Simulation summary

- V_O near the SiO2/4H-SiC interface, polar (0001) and (000-1) faces, 0.4 Å into the amorphous SiO2 from interface 2, the C face, (000-1), of 4H-SiC against SiO2, total charge +1, reaction: among the atoms of Si-H-C, a step that breaks C-H and forms C-Si and O-H: HISS (remark: one path at one site in one model; a more direct path may be much lower; the products have a lower arrangement; not checked against measurements) reverse barrier 0.49 eV